First-principles data

SbRuF6 (R-3)
functional: PBEsol
total magnetic moment per atom: 0.12 μB/atom

tetragonal Hf2VAu (P4/mmm)
functional: SevenNet-0 (machine-learned potential)
enthalpy of formation: -0.31 eV atom⁻¹

AlBN2 (Cm), +1% biaxial strain in the (010) plane
functional: LDA
mean atomic volume: 8.6 Å3/atom

PtCoO2 delafossite
functional: PBEsol
Debye temperature (elastic): 466.0 K